| Formula | System | Theory | Remark | lg of the reactive collision probability at the surface at 250 °C |
|---|---|---|---|---|
| TiN(111) ending in a complete oxygen layer at the would-be nitrogen sites, with every third O atom bonded to H | reaction O-H* + HfCp(OMe)3 → O-Hf(C5H5)(OMe)2* + MeOH (with further changes of bonds; HfCp(OMe)3 = (cyclopentadienyl)trimethoxohafnium), 0.93 nm² supercell, gas pressure 10 Pa | transition-state theory on rev-vdW-DF2//r²SCAN+rVV10 | this method missed its lab check on sticking probabilities; an upper limit; no saddle was found | 0.0 |
| clean Mo(110) | reaction Mo(C6H6)2 → C12H11Mo* + H* (by C-H scission) at a full inhibitor layer of (dimethylamino)trimethylsilane (bound by SiMe3(NMe2) → SiC5H14N* + ½ H2; 2.0 per nm²), less one molecule per cell,, 1.54 nm² supercell, gas pressure 10 Pa | transition-state theory on optB88-vdW//r²SCAN+rVV10 | not checked against measurements; a structure isn't fully relaxed; with estimated vibrations | 0.0 |